Simulation summary

When aqueous [Ba(C6H5O2)(H2O)8]⁺ (capped square antiprismatic, singlet, ligand bound by 1 phenolic O, protonated at phenolic O; ligand, in any protonation state: catecholate) is calculated with B3LYP-D4/C-PCM with 12 explicit outer waters, the mean Ba–O(phenolic) bond length is 2.790 Å, the mean bond length ⟨Ba–O_w⟩ is 2.905 Å, the number of hydrogen bonds accepted from the solute by outer-shell water molecules is 13 and the H-bond count with outer waters (solute as acceptor) is 7.